Task: estimate the GGA-PBEsol result for matlockite (PbFCl) (remark: without LO-TO splitting).
Answer: top zone-centre optical mode 288 cm^-1

Task: estimate the PET-OMat-S (machine-learned potential) result for ZnMnNiO4 (Imma) (remark: without LO-TO splitting).
Answer: top zone-centre optical mode 640 cm^-1

Task: estimate the Stillinger-Weber (force field) result for Cd$_{2}$Hg$_{2}$SeTe$_{3}$ (Cm, monoclinic) (remark: without LO-TO splitting).
Answer: top zone-centre optical mode 228 cm^-1

Task: estimate the PET-MAD-S 1.6+D3(BJ) (machine-learned potential) result for GaB$_{5}$N$_{4}$P$_{2}$ (Amm2, orthorhombic) (remark: without LO-TO splitting).
Answer: top zone-centre optical mode 1420 cm^-1

Task: estimate the GGA-PBE result for Y3GaN4 (P3m1) (at 16 GPa) (remark: without LO-TO splitting).
Answer: top zone-centre optical mode 748 cm^-1

Q: What does SevenNet-l3i5 (machine-learned potential) give for CaSnHf$_{2}$O$_{6}$ (P4/mmm, tetragonal) (remark: without LO-TO splitting)?
A: The top zone-centre optical mode is 764 cm^-1.

Q: What does PET-OMat-S (machine-learned potential) give for L10 NiCu (-2.4% (001) biaxial strain, out-of-plane dimension fixed) (remark: without LO-TO splitting)?
A: The top zone-centre optical mode is 306 cm^-1.

Q: What does SevenNet-0 (machine-learned potential) give for Sc3TiN4 (Pm-3m) (remark: without LO-TO splitting)?
A: The top zone-centre optical mode is 439 cm^-1.

Task: estimate the PET-OMAD-S (machine-learned potential) result for a 2D form of MoW$_{2}$S$_{6}$ (remark: without LO-TO splitting).
Answer: top zone-centre optical mode 444 cm^-1

Task: estimate the GGA-PBEsol result for CdBe$_{3}$S$_{3}$Se (P3m1, trigonal) (remark: without LO-TO splitting).
Answer: top zone-centre optical mode 633 cm^-1

Q: What does SevenNet-0 (machine-learned potential) give for Pb$_{2}$HfSnO$_{6}$ (P4/mmm, tetragonal) (remark: without LO-TO splitting)?
A: The top zone-centre optical mode is 724 cm^-1.

Task: estimate the GGA-PBEsol result for cubic double perovskite ScPb$_{2}$SbO$_{6}$ (remark: without LO-TO splitting).
Answer: top zone-centre optical mode 800 cm^-1

Task: estimate the MACE-MPA-0 (machine-learned potential) result for LaLuO3 (P3m1) (-0.8% biaxial strain in the (0001) plane) (remark: without LO-TO splitting).
Answer: top zone-centre optical mode 505 cm^-1

Q: What does r²SCAN give for Zn2SSe (P3m1) (remark: without LO-TO splitting)?
A: The top zone-centre optical mode is 301 cm^-1.

Q: What does PET-OMAD-S (machine-learned potential) give for GaAlSb$_{2}$ (R3m, rhombohedral) (under biaxial strain of -1.2% in the (0001) plane) (remark: without LO-TO splitting)?
A: The top zone-centre optical mode is 318 cm^-1.

Q: What does PET-OMat-S (machine-learned potential) give for In$_{2}$BSb$_{3}$ (Imm2, orthorhombic) (remark: without LO-TO splitting)?
A: The top zone-centre optical mode is 511 cm^-1.